Computed values

Calculations on the reaction MoO2Cl2 → MoO2Cl* + Cl* at a full inhibitor layer of 2,2,6,6-tetramethyl-3,5-heptanedione (enol) (bound by Hthd → C11H19O2* + ½ H2; 1.3 per nm²), less one molecule per cell, on clean Mo(110) (in-plane cell area 1.54 nm², pressure of the gas 10 Pa) with transition-state theory on r²SCAN+rVV10 (remark: not checked against measurements; an upper limit; with estimated vibrations) yield a log10 of the reaction probability per impingement at T = 400 °C of 0.0. Calculations on the reaction Ru(PhEt)(Et-chd) → Ru(PhEt)* + Et-chd (Ru(PhEt)(Et-chd) = (1-ethyl-1,4-cyclohexadiene)(ethylbenzene)ruthenium) on Cu2O(100) with 5.6 bridging OH per nm² (a model of copper's native oxide) (1.43 nm² cell, gas at 10 Pa) with transition-state theory on r²SCAN+rVV10 (remark: this method missed its lab check on sticking probabilities; a higher saddle may lie on the way; a lower path may exist; with estimated vibrations) yield a log10 of the reaction probability per impingement at T = 250 °C of -19.2. Calculations on the homogeneous gas reaction TiCl₄ + CH₃ → TiCl₃ + CH₃Cl (abstraction route) with transition-state theory with Eckart tunneling on ωB97M-V//ωB97X-D3(BJ) (remark: not checked against measurements) yield a log10 P_rxn (per collision, T = 100 °C, high-pressure limit) of -8.4, a log10 P_rxn (per collision, T = 200 °C, high-pressure limit) of -7.2, a log10 P_rxn (per collision, T = 300 °C, high-pressure limit) of -6.4 and a log10 P_rxn (per collision, T = 400 °C, high-pressure limit) of -5.8. With transition-state theory on ωB97M-V//r²SCAN+rVV10, we obtain for the reaction [C4H9O3P]H* + HfCl4 → [C4H9O3P]HfCl3* + HCl at a full inhibitor layer of butylphosphonic acid (bound by BuPO3H2 + OH* → PC4H10O3* + H2O; 3.4 per nm²) on amorphous MoO3 with 4.1 OH per nm² (a model of molybdenum's native oxide) (1.46 nm² cell, gas at 10 Pa) (remark: not checked against measurements; from a constrained structure, not a true saddle; one patch of a glass that a learned potential made; with estimated vibrations) a log10 of the reaction probability per impingement at T = 250 °C of 0.0. With transition-state theory with Eckart tunneling on ωB97M-V//ωB97X-D3(BJ), we obtain for the gas-phase reaction HfCp2Cl2 + cyclo[NHSiH2NHSiH2] → Hf(NHSiH2NHSiH2Cl)Cp2Cl (second reactant: a molecular model of a silazane ring of two Si; surface modeled: silicon nitride) (remark: not checked against measurements; a structure keeps a stray imaginary mode) a log10 P_rxn (per collision, T = 100 °C, high-pressure limit) of -9.2, a log10 P_rxn (per collision, T = 200 °C, high-pressure limit) of -8.8, a log10 P_rxn (per collision, T = 300 °C, high-pressure limit) of -8.5 and a log10 P_rxn (per collision, T = 400 °C, high-pressure limit) of -8.3. With transition-state theory with Eckart tunneling on ωB97M-V//ωB97X-D3(BJ), we obtain for the vapor-phase ligand metathesis of B(CH₃)₃ with Si₂H₆ giving BH(CH₃)₂ and CH₃SiH₂SiH₃ (remark: not checked against measurements) a log10 P_rxn (per collision, T = 100 °C, high-pressure limit) of -21.7, a log10 P_rxn (per collision, T = 200 °C, high-pressure limit) of -18.3, a log10 P_rxn (per collision, T = 300 °C, high-pressure limit) of -16.1 and a log10 P_rxn (per collision, T = 400 °C, high-pressure limit) of -14.5. With transition-state theory with Eckart tunneling on ωB97M-V//ωB97X-D3(BJ), we obtain for the addition reaction Ta((CH₃)₃CN)(N(CH₃)₂)3(g) + N₂H₄(g) → Ta((CH₃)₃CNH)(N(CH₃)₂)3(NH₂NH)(g) (remark: not checked against measurements; may be far slower at low pressure) a log10 P_rxn (per collision, T = 100 °C, high-pressure limit) of -12.1, a log10 P_rxn (per collision, T = 200 °C, high-pressure limit) of -10.8, a log10 P_rxn (per collision, T = 300 °C, high-pressure limit) of -9.9 and a log10 P_rxn (per collision, T = 400 °C, high-pressure limit) of -9.2. Calculations on the gas-phase oxidative addition Ru(tmm)(CO)2 + SiH2Cl2 → Ru(SiH2Cl)(tmm)Cl(CO)2 (tmm: trimethylenemethane) with transition-state theory with Eckart tunneling on ωB97M-V//ωB97X-D3(BJ) (remark: this method missed its lab check on rates; overstated, as the saddle lies below the reactants; may be far slower at low pressure; the pair may be trapped as a complex) yield a log10 P_rxn (per collision, T = 100 °C, high-pressure limit) of -4.2, a log10 P_rxn (per collision, T = 200 °C, high-pressure limit) of -4.7, a log10 P_rxn (per collision, T = 300 °C, high-pressure limit) of -5.0 and a log10 P_rxn (per collision, T = 400 °C, high-pressure limit) of -5.2. Calculations on the reaction Ru(PhEt)(Et-chd) → Ru(PhEt)* + Et-chd* (Ru(PhEt)(Et-chd) = (1-ethyl-1,4-cyclohexadiene)(ethylbenzene)ruthenium) at a full inhibitor layer of acetic acid (bound by AcOH → C2H3O2* + ½ H2; 5.6 per nm²) on TiN (100), bare (in-plane cell area 1.78 nm², pressure of the gas 10 Pa) with transition-state theory on optB88-vdW//r²SCAN+rVV10 (remark: not checked against measurements; a structure isn't fully relaxed; from a constrained structure, not a true saddle; with estimated vibrations) yield a log10 of the reaction probability per impingement at T = 250 °C of -44.9. With transition-state theory with Eckart tunneling on ωB97M-V//ωB97X-D3(BJ), we obtain for the gas-phase conversion of TiBr₄ to Ti(SiCl₃)Br₃ via silylation by Si₂Cl₆ with release of SiBrCl₃ (remark: not checked against measurements) a log10 P_rxn (per collision, T = 100 °C, high-pressure limit) of -37.7, a log10 P_rxn (per collision, T = 200 °C, high-pressure limit) of -31.0, a log10 P_rxn (per collision, T = 300 °C, high-pressure limit) of -26.6 and a log10 P_rxn (per collision, T = 400 °C, high-pressure limit) of -23.5. Calculations on the gas-phase conversion of ZrCl₄ to Zr(SiHCl₂)Cl₃ via silylation by SiH₂Cl₂ with release of HCl with transition-state theory with Eckart tunneling on ωB97M-V//ωB97X-D3(BJ) (remark: not checked against measurements) yield a log10 P_rxn (per collision, T = 100 °C, high-pressure limit) of -31.7, a log10 P_rxn (per collision, T = 200 °C, high-pressure limit) of -26.1, a log10 P_rxn (per collision, T = 300 °C, high-pressure limit) of -22.3 and a log10 P_rxn (per collision, T = 400 °C, high-pressure limit) of -19.7. Calculations on the gas-phase reaction Si(CH3)3(NHSi(CH3)3) + SiH3NHSiH3 → Si(CH3)3(N(SiH3)2) + Si(CH3)3(NH2) (second reactant: a molecular model of an imide bridge; surface modeled: silicon nitride) with transition-state theory with Eckart tunneling on ωB97M-V//ωB97X-D3(BJ) (remark: not checked against measurements) yield a log10 P_rxn (per collision, T = 100 °C, high-pressure limit) of -27.3, a log10 P_rxn (per collision, T = 200 °C, high-pressure limit) of -23.2, a log10 P_rxn (per collision, T = 300 °C, high-pressure limit) of -20.5 and a log10 P_rxn (per collision, T = 400 °C, high-pressure limit) of -18.6. Calculations on the reaction Ru(EtCp)(NC4H4) → C11H12NRu* + H* (by C-H scission; Ru(EtCp)(NC4H4) = (ethylcyclopentadienyl)(pyrrolyl)ruthenium) on clean (001) surface of C54-type TiSi₂ (in-plane cell area 1.57 nm², pressure of the gas 10 Pa) with transition-state theory on optB88-vdW//r²SCAN+rVV10 (remark: r2SCAN+rVV10 missed its lab check on sticking probabilities; its electronic state is in doubt; the slab has a lower form) yield a log10 of the reaction probability per impingement at T = 250 °C of 0.0. Calculations on the homogeneous gas reaction WBr₅ + CH₃ → WBr₄ + CH₃Br (abstraction route) with transition-state theory with Eckart tunneling on ωB97M-V//ωB97X-D3(BJ) (remark: not checked against measurements; overstated, as the saddle lies below the reactants; strong spin-orbit coupling is left out) yield a log10 P_rxn (per collision, T = 100 °C, high-pressure limit) of -3.8, a log10 P_rxn (per collision, T = 200 °C, high-pressure limit) of -3.8, a log10 P_rxn (per collision, T = 300 °C, high-pressure limit) of -3.7 and a log10 P_rxn (per collision, T = 400 °C, high-pressure limit) of -3.6. With transition-state theory on rev-vdW-DF2//r²SCAN+rVV10, we obtain for the reaction SiH4 → SiH3* + H* on bare Ru(0001) (1.01 nm² cell, gas at 10 Pa) (remark: this method missed its lab check on sticking probabilities; a lower, reacted state exists; an upper limit; no saddle was found) a log10 of the reaction probability per impingement at T = 250 °C of 0.0. With transition-state theory on HSE06-D3(BJ)//r²SCAN+rVV10, we obtain for the reaction [C4H9O3P]H* + MoO2Cl2 → [C4H9O3P]MoO2Cl* + HCl at a full inhibitor layer of butylphosphonic acid (bound by BuPO3H2 + OH* → PC4H10O3* + H2O; 5.4 per nm²), less one molecule per cell, on non-crystalline Al₂O₃ with 7.2 surface OH groups per square nanometer (in-plane cell area 1.11 nm², pressure of the gas 10 Pa) (remark: not checked against measurements; no saddle was found; one patch of a glass that a learned potential made; the products lie above the transition state; the reference layer relaxed to a lower form; the slab has a lower form; with estimated vibrations) a log10 of the reaction probability per impingement at T = 400 °C of -2.3. Calculations on the gas-phase reaction WF6 + Si(CH3)(OSiH3)3 → W(CH3)F5 + SiF(OSiH3)3 (second reactant: a molecular model of a methyl; surface modeled: a low-k organosilicate) with transition-state theory with Eckart tunneling on ωB97M-V//ωB97X-D3(BJ) (remark: not checked against measurements) yield a log10 P_rxn (per collision, T = 100 °C, high-pressure limit) of -36.9, a log10 P_rxn (per collision, T = 200 °C, high-pressure limit) of -30.5, a log10 P_rxn (per collision, T = 300 °C, high-pressure limit) of -26.4 and a log10 P_rxn (per collision, T = 400 °C, high-pressure limit) of -23.4. Calculations on the gas-phase ligand exchange Pt(CH3)2(cod) + BH3 → PtH(CH3)(cod) + BH2CH3 (cod: 1,5-cyclooctadiene) with transition-state theory with Eckart tunneling on ωB97M-V//ωB97X-D3(BJ) (remark: not checked against measurements; overstated, as the saddle lies below the reactants) yield a log10 P_rxn (per collision, T = 100 °C, high-pressure limit) of -3.3, a log10 P_rxn (per collision, T = 200 °C, high-pressure limit) of -3.6, a log10 P_rxn (per collision, T = 300 °C, high-pressure limit) of -3.8 and a log10 P_rxn (per collision, T = 400 °C, high-pressure limit) of -3.9. Calculations on the reaction [C2H3O2]* + WCl5 → Cl* + [C2H3O2]WCl4* at a full inhibitor layer of acetic acid (bound by AcOH → C2H3O2* + ½ H2; 7.4 per nm²), less one molecule per cell, on clean W(110) (in-plane cell area 1.48 nm², pressure of the gas 10 Pa) with transition-state theory on optB88-vdW//r²SCAN+rVV10 (remark: not checked against measurements; a structure isn't fully relaxed; an upper limit; each molecule is taken to wait as the bound ion; from a constrained structure, not a true saddle; the true top may be higher; with estimated vibrations) yield a log10 of the reaction probability per impingement at T = 400 °C of -11.6. Calculations on the gas-phase ligand exchange SiH3N(CH3)2 + SiH3N(CH3)2 → SiH2(N(CH3)2)2 + SiH4 with transition-state theory with Eckart tunneling on ωB97M-V//ωB97X-D3(BJ) (remark: not checked against measurements) yield a log10 P_rxn (per collision, T = 100 °C, high-pressure limit) of -16.9, a log10 P_rxn (per collision, T = 200 °C, high-pressure limit) of -14.8, a log10 P_rxn (per collision, T = 300 °C, high-pressure limit) of -13.4 and a log10 P_rxn (per collision, T = 400 °C, high-pressure limit) of -12.4. With transition-state theory on HSE06-D3(BJ)//r²SCAN+rVV10, we obtain for the reaction OH* + AcOH → OAc* + H2O (AcOH = acetic acid) on wurtzite-type CoO(0001) surface with a bridging OH coverage of 5.7 nm⁻² (model of the native oxide of Co) (in-plane cell area 1.40 nm², pressure of the gas 10 Pa) (remark: r2SCAN+rVV10 missed its lab check on sticking probabilities; an upper limit; no saddle was found; with estimated vibrations) a log10 of the reaction probability per impingement at T = 250 °C of 0.0. With transition-state theory on HSE06-D3(BJ)//r²SCAN+rVV10, we obtain for the reaction O-H* + AlMe2(OiPr) → O-AlMe2* + iPrOH (AlMe2(OiPr) = isopropoxodimethylaluminium) on non-crystalline SiO₂ with 4.1 surface OH groups per square nanometer (in-plane cell area 1.45 nm², pressure of the gas 10 Pa) (remark: r2SCAN+rVV10 missed its lab check on sticking probabilities; an upper limit; no saddle was found; one patch of a glass that a learned potential made; the slab has a lower form) a log10 of the reaction probability per impingement at T = 250 °C of 0.0. With transition-state theory with Eckart tunneling on ωB97M-V//ωB97X-D3(BJ), we obtain for the gas-phase abstraction reaction of H atoms with NiCl₂ to give NiCl and HCl (remark: not checked against measurements; in ωB97M-V at 300 °C it's limited by collisions, so only an upper bound; overstated, as the saddle lies below the reactants) a log10 P_rxn (per collision, T = 100 °C, high-pressure limit) of 0.0, a log10 P_rxn (per collision, T = 200 °C, high-pressure limit) of 0.0, a log10 P_rxn (per collision, T = 300 °C, high-pressure limit) of 0.0 and a log10 P_rxn (per collision, T = 400 °C, high-pressure limit) of 0.0. With transition-state theory with Eckart tunneling on ωB97M-V//ωB97X-D3(BJ), we obtain for the gas-phase protolysis Rh(CH2CHCHCH2)Cp + N2H4 → Rh(CH2CHCHCH2)(NH2NH) + CpH (remark: this method missed its lab check on rates) a log10 P_rxn (per collision, T = 100 °C, high-pressure limit) of -26.4, a log10 P_rxn (per collision, T = 200 °C, high-pressure limit) of -22.1, a log10 P_rxn (per collision, T = 300 °C, high-pressure limit) of -19.2 and a log10 P_rxn (per collision, T = 400 °C, high-pressure limit) of -17.2. With transition-state theory with Eckart tunneling on ωB97M-V//ωB97X-D3(BJ), we obtain for the vapor-phase ligand metathesis of MoF₆ with Si₂H₆ giving MoHF₅ and SiH₃SiH₂F (remark: not checked against measurements) a log10 P_rxn (per collision, T = 100 °C, high-pressure limit) of -17.2, a log10 P_rxn (per collision, T = 200 °C, high-pressure limit) of -14.6, a log10 P_rxn (per collision, T = 300 °C, high-pressure limit) of -12.8 and a log10 P_rxn (per collision, T = 400 °C, high-pressure limit) of -11.6. Calculations on the gas-phase reaction MoOF4 + Si(NH2)(OSiH3)3 → Mo(OSi(OSiH3)3)(NH2)F4 (second reactant: a molecular model of an amino group on oxide; surface modeled: silicon oxynitride) with transition-state theory with Eckart tunneling on ωB97M-V//ωB97X-D3(BJ) (remark: not checked against measurements) yield a log10 P_rxn (per collision, T = 100 °C, high-pressure limit) of -19.8, a log10 P_rxn (per collision, T = 200 °C, high-pressure limit) of -17.2, a log10 P_rxn (per collision, T = 300 °C, high-pressure limit) of -15.4 and a log10 P_rxn (per collision, T = 400 °C, high-pressure limit) of -14.1. Calculations on the reaction [C2H3O2]* + Ru(PhEt)(Et-chd) → [C2H3O2]Ru(PhEt)* + Et-chd (Ru(PhEt)(Et-chd) = (1-ethyl-1,4-cyclohexadiene)(ethylbenzene)ruthenium) at a full inhibitor layer of acetic acid (bound by AcOH + NH2* → C2H3O2* + NH3; 4.3 per nm²) on amorphous Si₃N₄ with surface densities of 4.3 NH₂ and 4.3 NH per nm² (in-plane cell area 1.16 nm², pressure of the gas 10 Pa) with transition-state theory on HSE06-D3(BJ)//r²SCAN+rVV10 (remark: not checked against measurements; from a constrained structure, not a true saddle; its edge-sharing tetrahedra may be unusually reactive; one patch of a glass that a learned potential made; the products lie above the transition state; the slab has a lower form; with estimated vibrations) yield a log10 of the reaction probability per impingement at T = 250 °C of -20.6. Calculations on the vapor-phase ligand metathesis of MoO₂F₂ with SiH₂Cl₂ giving MoO₂ClF and SiH₂ClF with transition-state theory with Eckart tunneling on ωB97M-V//ωB97X-D3(BJ) (remark: not checked against measurements) yield a log10 P_rxn (per collision, T = 100 °C, high-pressure limit) of -12.2, a log10 P_rxn (per collision, T = 200 °C, high-pressure limit) of -10.8, a log10 P_rxn (per collision, T = 300 °C, high-pressure limit) of -9.8 and a log10 P_rxn (per collision, T = 400 °C, high-pressure limit) of -9.2. Calculations on the gas-phase reaction of IrF₆ with CH₃CH(CH₃)OH to form Ir(CH₃CH(CH₃)O)F₅ by proton transfer and HF elimination with transition-state theory with Eckart tunneling on ωB97M-V//ωB97X-D3(BJ) (remark: this method missed its lab check on rates; strong spin-orbit coupling is left out) yield a log10 P_rxn (per collision, T = 100 °C, high-pressure limit) of -14.0, a log10 P_rxn (per collision, T = 200 °C, high-pressure limit) of -11.9, a log10 P_rxn (per collision, T = 300 °C, high-pressure limit) of -10.5 and a log10 P_rxn (per collision, T = 400 °C, high-pressure limit) of -9.4. Calculations on the reaction O-H* + ZrCl4 → O-ZrCl3* + HCl on amorphous HfO2 with 6.7 OH per nm² (1.19 nm² cell, gas at 10 Pa) with transition-state theory on ωB97M-V//r²SCAN+rVV10 (remark: r2SCAN+rVV10 missed its lab check on sticking probabilities; one patch of a glass that a learned potential made; with estimated vibrations) yield a log10 of the reaction probability per impingement at T = 250 °C of 0.0. Calculations on the gas-phase ligand exchange Pt(MeCp)(CH3)3 + Si2H6 → PtH(MeCp)(CH3)2 + CH3SiH2SiH3 with transition-state theory with Eckart tunneling on ωB97M-V//ωB97X-D3(BJ) (remark: not checked against measurements; part of the path wasn't followed, so the barrier may be higher) yield a log10 P_rxn (per collision, T = 100 °C, high-pressure limit) of -26.1, a log10 P_rxn (per collision, T = 200 °C, high-pressure limit) of -21.9, a log10 P_rxn (per collision, T = 300 °C, high-pressure limit) of -19.1 and a log10 P_rxn (per collision, T = 400 °C, high-pressure limit) of -17.1. With transition-state theory with Eckart tunneling on ωB97M-V//ωB97X-D3(BJ), we obtain for the vapor-phase ligand metathesis of TiCl₄ with Al(CH₃)₃ giving Ti(CH₃)Cl₃ and Al(CH₃)₂Cl (remark: not checked against measurements; overstated, as the saddle lies below the reactants) a log10 P_rxn (per collision, T = 100 °C, high-pressure limit) of -2.7, a log10 P_rxn (per collision, T = 200 °C, high-pressure limit) of -3.2, a log10 P_rxn (per collision, T = 300 °C, high-pressure limit) of -3.5 and a log10 P_rxn (per collision, T = 400 °C, high-pressure limit) of -3.7.